Calculated properties

Crystal, Space group, Method, Remark, Heat of formation [eV/atom], experiment
cubic TaIrCu₄, F4̄3m, TM, -, -0.15, -
tetragonal HfZrCu, I4mm, r²SCAN, -, -0.15, -
cubic ordered Hf₀.₇₅Ti₀.₂₅Zn, Im3̄m, HSE, -, -0.17, -
NaAg3Br3I, P4/mmm, PET-OMAD-S (machine-learned potential), -, -0.63, -
rhombohedral H₄SnNI₃, R3, GAM, -, -0.56, -
rhombohedral V₂WTa₂, R3̄m, OFR2, doubtful: it includes the strain energy of another functional's geometry, 0.02, -
orthorhombic Al₃PAsSb, C222₁, WC, doubtful: it includes the strain energy of another functional's geometry, -0.37, -
monoclinic NaAgO₂, C2/c, SevenNet-l3i5+D3(BJ) (machine-learned potential), -, -0.63, -
hexagonal Cu₆AuAl, P6̄m2, r²SCAN, -, -0.10, -
orthorhombic TiMoCSi, Pmm2, HSE, -, -0.22, -
tetragonal KSr₂AsO, P4/mmm, LDA, -, -1.65, -
cubic BaSrAuAs, F4̄3m, r²SCAN, -, -1.12, -
orthorhombic BaCaMg, Imma, HSE, doubtful: it includes the strain energy of another functional's geometry, -0.02, -
orthorhombic ordered Mg₀.₅Zn₀.₅O, Pmc2₁, MS0, doubtful: it includes the strain energy of another functional's geometry, -2.18, -
tetragonal CaAg₂In, P4/mmm, GAM, -, -0.11, -
YGa4ScN6, P3m1, SevenNet-l3i5 (machine-learned potential), -, -0.77, -
triclinic Li₂InScSe₃S, P1, r2SCAN+SOC, doubtful: it includes the strain energy of another functional's geometry, -1.38, -
orthorhombic Rb₂Li₂HfSe₄, C222, vdW-DF2, -, -1.44, -
orthorhombic calcium selenate, Pmn2₁, LDA, doubtful: it includes the strain energy of another functional's geometry, -1.96, CaSeO4 (phase not stated): formation enthalpy = -1.935 eV/atom
rhombohedral ordered ZnS₀.₈Se₀.₂, R3m, PBEsol+D3, -, -0.79, -
hexagonal BaSrMg₄Ag₆, P6/mmm, GGA-PBEsol, -, -0.21, -
rhombohedral Zn₂TiPbO₆, R3, HSE, -, -1.75, -
SrAlAgSn2, I-4m2, PBEsol+D3(BJ), -, -0.35, -
CdZn2Se2Te, P3m1, PET-OMat-S+D3(BJ) (machine-learned potential), -, -0.48, -